Calculated properties

At the r²SCAN + T-matrix and Boltzmann transport level, a substitutional Co impurity (CoGe) in diamond-cubic Ge [Fd-3m, #227] (neutral, 1 unpaired electron) (remark: this method missed its lab check; leaves out scattering by the defect's spin or reorientation) shows a defect concentration for a 10% reduction in lattice thermal conductivity at room temperature of 7.8e+18 cm^-3 and a defect concentration for a 50% reduction in lattice thermal conductivity at room temperature of 1.4e+20 cm^-3.